First-principles data

Crystal & Symmetry & lab value & Functional & Remark & Maximum local moment m$_{max}$ [μB] & net magnetization [T] & Energy gain of the FM state over the most stable alternative spin configuration [meV per magnetic atom] \\
\hline
MnO & P42/mnm & MnO (Fm-3m): ordered moment 4.79 μB (for Mn) & DFT-PBE & - & 3.66 & 0.00 & -316 \\
GdCoO3 & Pnma & - & DFT-r2SCAN & - & 6.85 & 1.55 & 1 \\
ordered Na$_{0.4}$Li$_{0.6}$FeO$_2$ & P$\bar{1}$, #2 & - & r2SCAN+U & the magnetic order is undecided & 4.01 & 1.34 & -14 \\
ScCrF$_6$ & Fm$\bar{3}$m, #225 & - & DFT-r2SCAN & - & 2.39 & 0.00 & -2 \\